First-principles data

Formula, Space group, System, Functional, Remark, Result
trigonal Mg3Cd2HgSe6, P3m1, -, SG4, -, compression modulus 49 GPa
tetragonal CsRb2MnO4, I-4, -, PBEsol, -, CBM effective mass 1.33 mₑ
orthorhombic Mo3RuCN, Imm2, [100] axis strained uniaxially by +0.5%, PBEsol, "doubtful: the average over energy may be far from the value at the Fermi level itself, and can even change the other way", mean density of states in a window of roughly ±0.2 eV centred on E_F 0.657 states/eV per atom
NaBaHfNbO6, F-43m, -, SevenNet-l3i5+D3(BJ) (machine-learned potential), -, frequency of the lowest Γ-point optical mode (negative values denote imaginary frequencies) -50.96 cm^-1